Calculated properties

[TASK] wurtzite GaAs (space group P63mc), -3% biaxial strain in the (11-20) plane: conduction-band effective mass = 0.16 mₑ [experimental value: unstrained GaAs (F-43m): electron mass = 0.07 m_e (300 K)]
[r²SCAN] Al5P3As2 (space group C2), on the lattice of Ga5P3As2 (remark: doubtful): conduction-band effective mass = 0.32 mₑ